## La2Au4Zn2AlGa (space group C222, No. 21), +1.8% shear strain between [100] and [010]
r2SCAN results
remark: doubtful: the k-mesh, or the interpolation on it, may be too coarse
density of states within about 0.2 eV of the Fermi level: 0.606 states/eV per atom

## Mn2NiMg3 (space group P4/mmm, No. 123), on the lattice of Mn2NiAl3
PBEsol results
density of states within about 0.2 eV of the Fermi level: 0.583 states/eV per atom
spin polarisation near the Fermi level: -38.98 %
largest spin moment on one atom: 2.661 μB
magnetocrystalline anisotropy (positive for an easy axis): 0.043 meV/atom
magnetocrystalline anisotropy per volume (positive for an easy axis): 0.554 MJ/m³
orbital moment of the most magnetic element: 0.021 μB

## TaMoSi2C4 (space group P3m1, No. 156), at 2 GPa
PBEsol results
density of states within about 0.2 eV of the Fermi level: 0.394 states/eV per atom

## Ti4NbCo5 (space group P4/mmm), at 16 GPa
r2SCAN results
remark: doubtful
density of states within about 0.2 eV of the Fermi level: 0.704 states/eV per atom
largest spin moment on one atom: 1.126 μB